According to RPBE, OH(ads) on clean Ir(111) (non-dissociative adsorption, θ = 0.98 nm⁻²) (remark: the same calculation in r2SCAN+rVV10 missed its lab check) has an Ead (negative values indicate attraction to the surface) of -2.23 eV.

According to HSE06 on r2SCAN geometries, an O vacancy (charge +1; the missing O was bonded to 3 In; nearest metals In at 2.1 Å, In at 2.5 Å, In at 2.6 Å, In at 3.1 Å and In at 3.3 Å) in amorphous In-Zn mixed oxide with a molar In-to-Zn ratio of 5:1 (remark: not checked against measurements; a learned potential made the glass; it may ionize in a larger cell; this form is never the stable one in HSE06) has an overall ESR hyperfine broadening from In, Ga and H nuclei (standard deviation σ) of 391.9 mT, a second-moment width √M2 of the full In, Ga and H ESR hyperfine envelope omitting the nucleus with the largest share of M2 of 43.7 mT and a spin participation number divided by the number of atoms in the cell (N ≈ 170) of 0.045.

According to r²SCAN, an O atom (bonded to 1 In, 1 Ga and 1 Zn; 3.28 Å from the defect) at an O vacancy holding two H (charge +2; as one H on metal and a hydroxyl; the missing O was bonded to 3 In and 1 Ga; nearest metals Ga at 1.9 Å, In at 2.3 Å, In at 2.4 Å, In at 2.6 Å and In at 3.5 Å) in amorphous InGaZnO4 of low density (5.53 g/cm³) (remark: not checked against measurements; a learned potential made the glass; includes a lasting rearrangement of the glass; without the cell's charged background, about 0.2 eV higher per unit of positive charge; with the core hole its sign may differ) has a ΔEB(O 1s, initial state) with respect to the pristine-film O average of -0.15 eV and an initial-state chemical shift of the O 1s XPS binding energy from the same atom's defect-free value of 0.05 eV.

According to RPBE-D3//r2SCAN+rVV10, butanal adsorbed on amorphous Si3N4 with 4.3 NH2 and 4.3 NH per nm² (non-dissociative adsorption, θ = 0.86 nm⁻²) (remark: not checked against measurements; one small patch, and a learned potential made the glass; the surface is metastable, as it has a lower form; at best metastable, as a reacted form is lower in r2SCAN+rVV10) has an Ead (negative values indicate attraction to the surface) of -0.47 eV.

According to r2SCAN on r2SCAN+rVV10 geometries, a surface Ti atom (bonded to 3 O, and to 2 Cl of the adsorbate; 1.0 Å above the adsorbate-free surface's top heavy atom) beside reacted Cl2 (split into 2 × Cl (on Ti)) on TiN(111), with a full layer of O in the places of the next N, and H on one O in three (coverage 1.08 per nm²) (remark: an idealized termination; other products may be lower) has a Ti Bader charge (ground state) of 2.15 e and a final-state Bader charge of Ti, including the core-hole charge of 1.78 e.

At the ωB97M-V/C-PCM//B3LYP-D4 with no outer waters level, the solution-phase equilibrium C2H3O2⁻ + [Ru(C2H3O2)(H2O)5]²⁺ ⇌ [Ru(C2H3O2)2(H2O)4]⁺ + H2O (solvent: water) (ligand, in any protonation state: acetate) (remark: the same calculation in ωB97M-V/SMD missed its lab check) shows a log stability constant (log₁₀ K) at 25 °C of 20.4.

According to r²SCAN, an In atom (neighbours O at 2.10, 2.17, 2.21, 2.21, 2.25 and 2.28 Å; nearest metal Zn at 3.01 Å) in amorphous In-Ga-Zn-O (In:Ga:Zn = 1:1:2) (defect-free quenched configuration #6) (remark: not checked against measurements; a learned potential made the glass) has a ΔEB(In 1s, initial state) with respect to the pristine-film In average of 0.00 eV.

At the TASK level, cubic Li (Im-3m, cubic) (remark: not checked against measurements) shows an AFS (sum of spin-up and spin-down) of 31.7 Å⁻², a ⟨vF⟩ of 11.3 ×10⁵ m/s and a density of states at the Fermi level of 0.365 states/(eV atom).